With r2SCAN, we obtain for Se substituting for Sb (site 6 of 6) in InAl5Sb6 (space group Pm) (1 in 12) a substitution energy of 0.2 eV. Calculations on the point defect Pt$_{Ir}$ in L12 TaIr$_{3}$ (1-in-24 replacement) with PBEsol yield a substitution energy of 0.0 eV. Calculations on the point defect Hg$_{Zn}$ (site 4 of 4) in monoclinic Cd2 S1 Se5 Zn4 (space group Cm, No. 8) (1-in-12 replacement) with r2SCAN yield a substitution energy of 1.3 eV. Calculations on the point defect Hf$_{Ti}$ (site 1 of 2) in trigonal Ba1 O9 Sr2 Ti3 (space group P$\bar{3}$m1, No. 164) (1-in-6 replacement) with PET-MAD-S 1.6 (machine-learned potential) yield a substitution energy of -0.8 eV. Calculations on the point defect I$_{Se}$ in hexagonal Se2 Te4 W3 (space group P$\bar{6}$m2, No. 187) (1-in-8 replacement) with rVV10 yield a substitution energy of 1.3 eV. With MACE-MPA-0 (machine-learned potential), we obtain for the point defect Se$_{Te}$ in tetragonal Te2 V3 (space group I4/mmm, No. 139) (1-in-10 replacement) (remark: doubtful: it includes the strain energy of another functional's geometry) a substitution energy of -0.7 eV. With HSE06, we obtain for Bi substituting for Mg in MgB4 (space group Pnma) (1 in 8) a substitution energy of 5.0 eV. With HSE06, we obtain for the point defect Hf$_{Y}$ in a sheet of C1 I2 Y2 (1-in-14 replacement) (remark: doubtful: it includes the strain energy of another functional's geometry) a substitution energy of 0.5 eV. With r2SCAN+D3(BJ)-ATM, we obtain for the point defect Si$_{Sb}$ in monoclinic P3 Sb1 Sn2 Zn2 (space group C2, No. 5) (1-in-4 replacement) (remark: doubtful: it includes the strain energy of another functional's geometry) a substitution energy of 1.0 eV. Calculations on the point defect Mg$_{Zn}$ in tetragonal Au1 Zn1 Zr2 (space group I4/mmm, No. 139) (1-in-8 replacement) with PET-OMAD-S (machine-learned potential) yield a substitution energy of 0.5 eV. With r2SCAN, we obtain for the point defect Mo$_{Co}$ in cubic Co2 Hf1 (space group Fd$\bar{3}$m, No. 227) (1-in-16 replacement) (remark: doubtful: it includes the strain energy of another functional's geometry) a substitution energy of 0.3 eV. Calculations on the point defect Hf$_{Mo}$ in tetragonal Mo1 N1 Ta1 (space group P4/nmm, No. 129) (1-in-8 replacement) with r2SCAN yield a substitution energy of 0.5 eV. Calculations on the point defect Pt$_{Cu}$ in cubic Al1 Co1 Cu1 (space group F$\bar{4}$3m, No. 216) (1-in-8 replacement) with MACE-MPA-0 (machine-learned potential) yield a substitution energy of -1.5 eV. Calculations on Cd substituting for Mg (next to 4 In and 8 Mg) in Mg6InAl (space group P4/mmm) (1 in 24) with BLYP (remark: doubtful: it includes the strain energy of another functional's geometry) yield a substitution energy of 0.0 eV. Calculations on Ge substituting for Li in ferroelectric LiNbO3 (space group R3c) (1 in 8) with vdW-DF-cx (remark: doubtful: it includes the strain energy of another functional's geometry) yield a substitution energy of 3.9 eV. Calculations on the point defect N$_{O}$ (2-fold site) in orthorhombic Cl1 Gd1 O3 Se1 (space group Pnma, No. 62) (1-in-12 replacement) with SevenNet-0 (machine-learned potential) yield a substitution energy of 4.4 eV.